Simulation summary

r2SCAN+rVV10 shifted to the HSE06 gap gives AuBaLaTe3 (space group Cmcm) a long-wavelength index of refraction of 2.93, a high-frequency relative permittivity of 8.59, a refractive index at 589 nm of 3.52, a double refraction at long wavelengths of 0.049, a birefringence at a wavelength of 589 nm of 0.150 and a photon energy hν at the 1 per micron onset of direct absorption of 1.96 eV.